Formula, Symmetry, Case, Theory, Remark, Energy relative to the ordered P63 structure [meV/atom]
O4SiSn, "P312, #149", P312 order with 88% unlike pairs, rSCAN, doubtful: it includes the strain energy of another functional's geometry, -1.250